DFT results

We ran r²SCAN+rVV10 on tellurium dioxide [P4₁2₁2] and found that its crystal density is 5.24 g/cm3 and its cohesive energy of the solid is 3.84 eV/atom. When TeO2 (P41212) is measured, the density is 5.9 g/cm³ and the cohesive energy is 241.8 kcal/mol.
We ran DFT (PBEsol) on LaSi₂Zn₂ [I4/mmm] and found that its crystal density is 5.99 g/cm3 and its density of states at the Fermi energy is 0.37 per eV per atom.
We ran r²SCAN+rVV10 on CsSiCl3 [R3m] and found that its crystal density is 2.85 g/cm3, its energy relative to the most stable decomposition products is 182 meV/atom and its cohesive energy of the solid is 3.42 eV/atom.
When Y2PSe [I41/amd] is calculated with r2SCAN meta-GGA, the crystal density is 5.11 g/cm3, the energy relative to the most stable decomposition products is 18 meV/atom, the cohesive energy of the solid is 5.57 eV/atom and the density of states at the Fermi energy is 0.32 per eV per atom.
We ran r²SCAN+rVV10 on MgRb₂Te₂ [Ibam] and found that its crystal density is 3.73 g/cm3, its energy relative to the most stable decomposition products is -32 meV/atom and its cohesive energy of the solid is 2.94 eV/atom.
When As₂K₅Pd₂ [Cmcm] is calculated with r2SCAN meta-GGA, the crystal density is 3.46 g/cm3, the energy relative to the most stable decomposition products is 12 meV/atom, the cohesive energy of the solid is 2.45 eV/atom and the density of states at the Fermi energy is 0.33 per eV per atom.
When ordered Cs₀.₅Rb₀.₅Br₂Cl [Pmn2₁] is calculated with r²SCAN+rVV10, the crystal density is 3.76 g/cm3, the energy relative to the most stable decomposition products is -1 meV/atom and the cohesive energy of the solid is 2.48 eV/atom.
When antiperovskite CuFe₃N is calculated with r2SCAN meta-GGA, the crystal density is 7.51 g/cm3, the cohesive energy of the solid is 4.54 eV/atom and the density of states at the Fermi energy is 0.628 per eV per atom.
We ran r²SCAN+rVV10 on ordered Ga₀.₅Al₀.₅Sb [R3m] and found that its crystal density is 4.90 g/cm3, its energy relative to the most stable decomposition products is 3 meV/atom and its cohesive energy of the solid is 3.31 eV/atom.
When CuInLi₂ [F-43m] is calculated with r2SCAN meta-GGA, the crystal density is 5.15 g/cm3, the energy relative to the most stable decomposition products is 31 meV/atom, the cohesive energy of the solid is 2.60 eV/atom and the density of states at the Fermi energy is 0.31 per eV per atom.
When alpha-tin monosulfide is calculated with vdW-DF3-opt2, the crystal density is 5.13 g/cm3 and the energy relative to the most stable decomposition products is -122 meV/atom. Experiment gives SnS (Pnma) a density of 5.22 g/cm³ (herzenbergite).
We ran r²SCAN+rVV10 on PSY [P2₁/m] and found that its crystal density is 4.31 g/cm3, its energy relative to the most stable decomposition products is 14 meV/atom, its cohesive energy of the solid is 5.48 eV/atom and its density of states at the Fermi energy is 0.01 per eV per atom.
We ran r2SCAN meta-GGA on K2ThV2O8 [R-3m] and found that its crystal density is 4.62 g/cm3 and its cohesive energy of the solid is 5.96 eV/atom.
When LiNa₂S₄V [I-42m] is calculated with r2SCAN meta-GGA, the crystal density is 2.37 g/cm3, the energy relative to the most stable decomposition products is 38 meV/atom and the cohesive energy of the solid is 3.74 eV/atom.
When Ga₂InLuO₆ [P31m] is calculated with r2SCAN meta-GGA, the crystal density is 7.49 g/cm3, the energy relative to the most stable decomposition products is 33 meV/atom and the cohesive energy of the solid is 5.41 eV/atom.
When HfSbTa₂Ti₂ [P4/mmm] is calculated with r2SCAN meta-GGA, the crystal density is 11.24 g/cm3, the energy relative to the most stable decomposition products is 122 meV/atom, the cohesive energy of the solid is 5.88 eV/atom and the density of states at the Fermi energy is 0.94 per eV per atom.
We ran r²SCAN+D4 on CCl₂La₂ [P-3m1] and found that its crystal density is 4.54 g/cm3.
We ran r2SCAN meta-GGA on Co₃Ge₂Y [P6/mmm] and found that its crystal density is 7.95 g/cm3, its energy relative to the most stable decomposition products is 105 meV/atom, its cohesive energy of the solid is 4.69 eV/atom and its density of states at the Fermi energy is 0.38 per eV per atom.
We ran r²SCAN+rVV10 on AlCsH₆LiRb [F-43m] and found that its crystal density is 3.09 g/cm3 and its cohesive energy of the solid is 2.44 eV/atom.
We ran r2SCAN meta-GGA on H₆ReZr [R3m] and found that its crystal density is 6.54 g/cm3, its energy relative to the most stable decomposition products is 155 meV/atom, its cohesive energy of the solid is 3.49 eV/atom and its density of states at the Fermi energy is 0.21 per eV per atom.
We ran r²SCAN+rVV10 on Cs₂PtSb₂ [Cmcm] and found that its crystal density is 6.10 g/cm3, its energy relative to the most stable decomposition products is -27 meV/atom and its cohesive energy of the solid is 3.26 eV/atom.
When AlBiO₃ [P4mm] is calculated with r2SCAN meta-GGA, the crystal density is 7.99 g/cm3, the energy relative to the most stable decomposition products is 53 meV/atom and the cohesive energy of the solid is 5.13 eV/atom. As measured, AlBiO3 (perovskite, R3c) has a density of 8.201 g/cm³ (from unit-cell volume).
We ran r2SCAN meta-GGA on CeLaO₆Ta [P321] and found that its crystal density is 7.06 g/cm3 and its cohesive energy of the solid is 7.15 eV/atom.
When In₅Sn₃ [Cmcm] is calculated with r2SCAN meta-GGA, the crystal density is 6.03 g/cm3, the cohesive energy of the solid is 2.68 eV/atom and the density of states at the Fermi energy is 0.293 per eV per atom.